Simulation summary

When Rb4PbP2S8 (Ibam, orthorhombic) is calculated with r²SCAN+rVV10, the S 3p orbital occupancy per atom is 4.8 and the S 3p-band center vs. VBM (occupied states) is -1.84 eV.
We ran DFT-r2SCAN on VFe4Ga (Cmmm, orthorhombic) and found that its V 3d orbital occupancy per atom is 3.9, its DOS-weighted average of E − EF over occupied V 3d states is -2.30 eV, its Fe 3d orbital occupancy per atom is 6.8, its DOS-weighted average of E − EF over occupied Fe 3d states is -2.63 eV, its Ga 4s orbital occupancy per atom is 1.3 and its DOS-weighted average of E − EF over occupied Ga 4s states is -7.73 eV.
We ran DFT-r2SCAN on RhSnRuO6 (P42nm, tetragonal) and found that its Ru 4d orbital occupancy per atom is 5.8, its DOS-weighted average of E − EF over occupied Ru 4d states is -3.50 eV, its O 2p orbital occupancy per atom is 4.9 and its DOS-weighted average of E − EF over occupied O 2p states is -4.26 eV.
We ran DFT-r2SCAN on SmPd2Si2 (I4/mmm, tetragonal) and found that its Sm 5d orbital occupancy per atom is 2.2, its DOS-weighted average of E − EF over occupied Sm 5d states is -2.56 eV, its Pd 4d orbital occupancy per atom is 9.3, its DOS-weighted average of E − EF over occupied Pd 4d states is -3.84 eV, its Si 3p orbital occupancy per atom is 2.9 and its DOS-weighted average of E − EF over occupied Si 3p states is -3.51 eV.
We ran r²SCAN+rVV10 on C16H8Ag2F6N2O4 (C2/c, monoclinic) and found that its N 2p orbital occupancy per atom is 3.5, its N 2p-band center vs. VBM (occupied states) is -5.14 eV, its H 1s orbital occupancy per atom is 0.7, its H 1s-band center vs. VBM (occupied states) is -5.99 eV, its F 2p orbital occupancy per atom is 5.1 and its F 2p-band center vs. VBM (occupied states) is -6.33 eV.
We ran DFT-r2SCAN on Ba3CaSb2O9 (P-3m1) and found that its Ba 5p orbital occupancy per atom is 5.9, its Ba 5p-band center vs. VBM (occupied states) is -10.52 eV, its Sb 5s orbital occupancy per atom is 0.7, its Sb 5s-band center vs. VBM (occupied states) is -7.67 eV, its Sb 5p orbital occupancy per atom is 1.1 and its Sb 5p-band center vs. VBM (occupied states) is -4.22 eV.
We ran DFT-r2SCAN on Sc4Ir5Zn (P4/mmm) and found that its Sc 3d orbital occupancy per atom is 1.9, its DOS-weighted average of E − EF over occupied Sc 3d states is -2.72 eV, its Ir 5d orbital occupancy per atom is 8.1, its DOS-weighted average of E − EF over occupied Ir 5d states is -2.76 eV, its Zn 3d orbital occupancy per atom is 10 and its DOS-weighted average of E − EF over occupied Zn 3d states is -7.10 eV.
We ran DFT-r2SCAN on BaSrCa2Au4 (R-3m, rhombohedral) and found that its Ba 5p orbital occupancy per atom is 6.0, its DOS-weighted average of E − EF over occupied Ba 5p states is -14.06 eV, its Au 5d orbital occupancy per atom is 9.9 and its DOS-weighted average of E − EF over occupied Au 5d states is -4.67 eV.
When La3FeAg (C2/m, monoclinic) is calculated with DFT-r2SCAN, the La 5d orbital occupancy per atom is 2.3, the DOS-weighted average of E − EF over occupied La 5d states is -1.30 eV, the La 4f orbital occupancy per atom is 0.1, the DOS-weighted average of E − EF over occupied La 4f states is -1.11 eV, the Fe 3d orbital occupancy per atom is 6.7 and the DOS-weighted average of E − EF over occupied Fe 3d states is -2.32 eV.
We ran DFT-r2SCAN on Ba5Sr2Nb3O15 (I4, tetragonal) and found that its Ba 5p orbital occupancy per atom is 5.9, its DOS-weighted average of E − EF over occupied Ba 5p states is -10.57 eV, its Nb 4d orbital occupancy per atom is 2.6, its DOS-weighted average of E − EF over occupied Nb 4d states is -3.03 eV, its O 2p orbital occupancy per atom is 5.1 and its DOS-weighted average of E − EF over occupied O 2p states is -1.58 eV.
When Rb3SbAt (C2/m) is calculated with r²SCAN+rVV10, the At 6p orbital occupancy per atom is 5.7 and the At 6p-band center vs. VBM (occupied states) is -3.82 eV.
When LuIrZn4 (F-43m, cubic) is calculated with DFT-r2SCAN, the Lu 5d orbital occupancy per atom is 3.0, the Lu 5d-band center vs. VBM (occupied states) is -3.29 eV, the Lu 4f orbital occupancy per atom is 14, the Lu 4f-band center vs. VBM (occupied states) is -4.89 eV, the Ir 5d orbital occupancy per atom is 8.3 and the Ir 5d-band center vs. VBM (occupied states) is -2.65 eV.
We ran DFT-r2SCAN on ordered HfAs0.5P0.5 (R3m, rhombohedral) and found that its P 3p orbital occupancy per atom is 3.7 and its DOS-weighted average of E − EF over occupied P 3p states is -4.65 eV.
When K3CrPu3S8 (R-3m) is calculated with r²SCAN+rVV10, the K 3p orbital occupancy per atom is 6.0, the DOS-weighted average of E − EF over occupied K 3p states is -14.19 eV, the Cr 3d orbital occupancy per atom is 4.6, the DOS-weighted average of E − EF over occupied Cr 3d states is -2.63 eV, the Pu 6d orbital occupancy per atom is 2.1 and the Pu 5f orbital occupancy per atom is 5.2.
We ran DFT-r2SCAN on Sc3MgIn (Cmcm, orthorhombic) and found that its Sc 3d orbital occupancy per atom is 1.9, its DOS-weighted average of E − EF over occupied Sc 3d states is -1.11 eV, its In 5s orbital occupancy per atom is 1.3, its DOS-weighted average of E − EF over occupied In 5s states is -5.89 eV, its In 5p orbital occupancy per atom is 3.1 and its DOS-weighted average of E − EF over occupied In 5p states is -2.09 eV.
We ran DFT-r2SCAN on Ga5Al4 (I4/mmm, tetragonal) and found that its Ga 4s orbital occupancy per atom is 1.2, its DOS-weighted average of E − EF over occupied Ga 4s states is -5.47 eV, its Ga 4p orbital occupancy per atom is 1.9, its DOS-weighted average of E − EF over occupied Ga 4p states is -4.54 eV, its Al 3p orbital occupancy per atom is 1.9 and its DOS-weighted average of E − EF over occupied Al 3p states is -4.80 eV.
When Mg3PdIn (C2/m, monoclinic) is calculated with DFT-r2SCAN, the Pd 4d orbital occupancy per atom is 9.6, the DOS-weighted average of E − EF over occupied Pd 4d states is -3.32 eV, the In 5s orbital occupancy per atom is 1.5, the DOS-weighted average of E − EF over occupied In 5s states is -5.89 eV, the In 5p orbital occupancy per atom is 3.3 and the DOS-weighted average of E − EF over occupied In 5p states is -2.49 eV.
When Zr2Rh5Si3 (Cmc21, orthorhombic) is calculated with DFT-r2SCAN, the Zr 4d orbital occupancy per atom is 3.0, the DOS-weighted average of E − EF over occupied Zr 4d states is -2.94 eV, the Rh 4d orbital occupancy per atom is 8.3, the DOS-weighted average of E − EF over occupied Rh 4d states is -3.26 eV, the Si 3p orbital occupancy per atom is 2.8 and the DOS-weighted average of E − EF over occupied Si 3p states is -4.32 eV.
We ran r²SCAN+rVV10 on C7H4AgNO2S2 (P21/c) and found that its Ag 4d orbital occupancy per atom is 9.8, its Ag 4d-band center vs. VBM (occupied states) is -2.80 eV, its C 2p orbital occupancy per atom is 2.7, its C 2p-band center vs. VBM (occupied states) is -5.50 eV, its O 2p orbital occupancy per atom is 4.7 and its O 2p-band center vs. VBM (occupied states) is -4.30 eV.
We ran DFT-r2SCAN on Li7Pb2 (P-3m1) and found that its Pb 6s orbital occupancy per atom is 1.6, its DOS-weighted average of E − EF over occupied Pb 6s states is -8.37 eV, its Pb 6p orbital occupancy per atom is 4.1 and its DOS-weighted average of E − EF over occupied Pb 6p states is -1.46 eV.
When La6AgSi2 (Immm, orthorhombic) is calculated with DFT-r2SCAN, the La 5d orbital occupancy per atom is 2.2, the DOS-weighted average of E − EF over occupied La 5d states is -1.32 eV, the La 4f orbital occupancy per atom is 0.1, the DOS-weighted average of E − EF over occupied La 4f states is -1.10 eV, the Ag 4d orbital occupancy per atom is 9.7 and the DOS-weighted average of E − EF over occupied Ag 4d states is -4.86 eV.
When TaOIBrCl (C2/m, monoclinic) is calculated with r²SCAN+rVV10, the Br 4p orbital occupancy per atom is 5.3, the Br 4p-band center vs. VBM (occupied states) is -2.52 eV, the Cl 3p orbital occupancy per atom is 5.3 and the Cl 3p-band center vs. VBM (occupied states) is -3.17 eV.
When Rb3Ca2BiO6 (C2/m, monoclinic) is calculated with DFT-r2SCAN, the O 2p orbital occupancy per atom is 5.2 and the O 2p-band center vs. VBM (occupied states) is -0.99 eV.
We ran r²SCAN+rVV10 on Rb2LiGeBr5 (Cmc21, orthorhombic) and found that its Rb 4p orbital occupancy per atom is 6.0, its Rb 4p-band center vs. VBM (occupied states) is -9.54 eV, its Ge 4s orbital occupancy per atom is 2.0, its Ge 4s-band center vs. VBM (occupied states) is -5.99 eV, its Ge 4p orbital occupancy per atom is 1.6 and its Br 4p orbital occupancy per atom is 5.6.